DFT results

optB88-vdW//rev-vdW-DF2 gives Zr(cyclo[C(CH3)CHCCHCH]) adsorbed on Al-terminated D023-ZrAl3(110) (remark: the same calculation in rev-vdW-DF2 missed its lab check) a formation energy (against Zr(s), CH4(g) and H2(g)) of 4.72 eV.
DFT-HSE06 predicts that O_i point defect near the interface of a-Al2O3 on a-InGa3Zn2O8 (2.9 Å into the amorphous Al2O3 from interface 2, bonded to 4 Al at charge +2, bonded to 3 Al at charge -2, Fermi level at the VBM of amorphous InGa3Zn2O8, against O2 molecules) (remark: one site in one model; the defect moves or rebonds away from this site; its depth differs with its charge; not checked against measurements) has a formation energy (charge -1) of 3.15 eV.
r2SCAN+rVV10//rev-vdW-DF2 predicts that CCHCHC on O-precovered Rh(211) (16.9 O/nm²) (1.07 nm² cell) (remark: the same calculation in rev-vdW-DF2 missed its lab check on clean surfaces; the surface itself rearranges; the layer rearranges into a higher form than its reference, and a lower one may exist; an adsorbed state may be short-lived; the layer has a lower arrangement that the search missed; may include a further rebuilding of the surface; the layer is metastable; the slab's lower magnetic state isn't used) has a formation energy (against CH4(g) and H2(g)) of 5.96 eV and a change in adsorption energy from the clean surface (positive if weaker) of 1.96 eV.
HISS predicts that O_N in the vicinity of the SiO2/Si3N4 heterointerface (2.4 Å into the amorphous Si3N4 from interface 2, at a site bonded to 3 Si, Fermi level at the VBM of amorphous Si3N4, against O2 molecules and N2 molecules) (remark: one site in one model; not checked against measurements) has a formation energy (charge +1) of -3.86 eV.